Calculated properties

Compound & System & Theory & Remark & Result \\
\hline
aqueous cleavage of the B-N bond of B(NH2)2-NHB(NH2)2 (a cluster model of boron nitride) by water, assisted by H3PO4 & plus 3 explicit H2O, etchant conc. 1 M, proceeding associatively on a path other than the lowest found & PBE0-D3(BJ)/SMD//B3LYP-D4 & this method missed its lab check & effective activation Gibbs energy at 25 °C (maximum rise above the lowest preceding minimum, reactants included) 63.6 kJ/mol \\
non-crystalline In–Ga–Zn oxide with [In]:[Ga]:[Zn] = 1:3:6 & O atom (bonded to 1 Ga and 3 Zn at 1.92 to 2.03 Å), melt-quench model no. 8, without defects & r2SCAN with semicore states & such values missed their lab check; a learned potential made the glass & nuclear quadrupole coupling constant C_Q of ¹⁷O 1.97 MHz \\
bond cleavage in HCOOH* yielding COOH* and H* on the (111) facet of Rh after preadsorption of 1.9 C5H4Et per nm² & periodic surface cell of 1.57 square nanometres & rev-vdW-DF2 & not checked against measurements & reaction energy E_rxn, non-interacting separate adsorbates -0.71 eV \\
gaseous Zn(iPr)2 & name: diisopropylzinc & binary-encounter-Bethe (BEB) theory on G0W0 levels//ωB97X-D3(BJ) & not checked against measurements & incident electron energy at maximum ionization cross section 75 eV \\
amorphous In-Ga oxide (In:Ga = 2:1) & O atom (neighbours Ga at 1.99 Å (which has 5 O), In at 2.15 Å (5 O), In at 2.22 Å (6 O), In at 2.23 Å (5 O); 2.49 Å from the defect) at an O vacancy holding one H (charge +1; as H on metal; the missing O was bonded to 4 In; nearest metals In at 2.0 Å, In at 2.2 Å, In at 2.3 Å, In at 2.6 Å and In at 3.6 Å) & LAK on r2SCAN geometries & such values missed their lab check; a learned potential made the glass & nuclear quadrupole coupling constant C_Q of ¹⁷O 2.36 MHz; quadrupolar asymmetry 0.59 \\
non-crystalline In–Ga–Zn oxide with [In]:[Ga]:[Zn] = 1:4:1 & Zn atom (bonded to 4 O at 1.91 to 2.15 Å), melt-quench model no. 8, without defects & LAK on r2SCAN geometries & such values missed their lab check; a learned potential made the glass & C_Q(⁶⁷Zn) 35.4 MHz \\
bare Re(0001) & ordered monolayer of the amine C12H27N (R-NH2 → RNH2*, R = dodecyl), 4.36 molecules per nm², 2 per cell & BEEF-vdW on rev-vdW-DF2 geometries & this kind of calculation missed its lab check; such changes were mostly too negative & work function difference (coated minus uncoated) -2.81 eV \\
amorphous Ga-Zn oxide (Ga:Zn = 1:5) & Zn atom (bonded to 4 O at 1.92 to 1.98 Å), defect-free, quenched sample 7 & r2SCAN with semicore states & such values missed their lab check; a learned potential made the glass & C_Q(⁶⁷Zn) -17.7 MHz \\
organosilica glass (SiCOH) with equimolar CH3 and Si (model composition Si22C22O33H66) & reaction Si-CH3 + CH3OH → Si-OCH3 + CH4 of one molecule with one Si-CH3 bond, after reaction at one Si–C bond (1.85 Å) chosen for its low-lying transition state, where the attacked Si had 2 O and 2 C neighbors and the leaving C had 3 H and 1 Si, at 111°, 111° and 112° to the bond & r2SCAN+rVV10 & the glass is a bond-switching model & distance of the molecule's oxygen atom from the attacked silicon atom 1.64 Å \\
SiO2 on the Si3N4 substrate & O atom (bonded to 3 Si at 1.78 to 1.92 Å; 4.4 Å from the defect's centre; 1.7 Å into the amorphous SiO2 from the interface) at an O vacancy (charge +2; 5.2 Å into the amorphous SiO2 from the interface) in a stack & PBEsol ΔSCF on HSE06 geometries & atoms' shifts narrowly missed their lab check; one small model of the interface; not converged with the cell's size & ΔBE(O 1s) vs. the interior mean of defect-free amorphous SiO2 2.42 eV; initial-state contribution to the O 1s core-level shift relative to the mean line position inside defect-free amorphous SiO2 3.35 eV \\
amorphous In-Ga-Zn oxide (In:Ga:Zn = 3:2:1) & Ga atom (bonded to 4 O; 3.49 Å from the defect) at interstitial H (charge -1; as H on metal; nearest metals Zn at 1.8 Å, In at 1.8 Å, In at 2.7 Å, Zn at 3.3 Å and Zn at 3.3 Å) & DFT-r2SCAN & not checked against measurements; a learned potential made the glass; usually not the lowest form at this charge; without the cell's charged background, about 0.2 eV higher per unit of positive charge; with the core hole its sign may differ & initial-state Ga 1s core-level shift (CLS) from the mean Ga binding energy in the defect-free film 0.00 eV; Ga 1s BE shift (initial state only, same atom, defective minus pristine) -0.05 eV \\
RuCl4* → RuCl3* + Cl* on Ru/Si-terminated CsCl-type RuSi(110) with 4.1 I/nm² preadsorbed & periodic surface cell of 0.97 square nanometres & rev-vdW-DF2 & the saddle has no imaginary mode on a rigid slab; the layer rearranges into a higher form than its reference, and a lower one may exist & length of the breaking Ru-Cl bond in the transition state 3.63 Å; Bader charge on the adsorbate in the transition state (net) -1.46 e; ZPE correction to the forward barrier -0.01 eV \\